{"compound": "Rh3Fe2Si", "space_group": "P4/nmm, No. 129", "method": "r2SCAN+DMFT at 600 K with a fixed double counting", "magnetic-ion share of the DMFT DOS at the gap edge where that share is smaller (0 if gapless or if a wide band sets the gap) [%]": 0.00, "mean persistent Fe moment (DMFT) [Bohr magnetons]": 2.75}
{"compound": "Co2FeLu3C3", "space_group": "P-4m2, No. 115", "system": "double counting: fixed, bands: r2scan, kelvin: 600", "method": "r2SCAN+DMFT at 600 K with a fixed double counting", "magnetic-ion share of the DMFT DOS at the gap edge where that share is smaller (0 if gapless or if a wide band sets the gap) [%]": 0.00}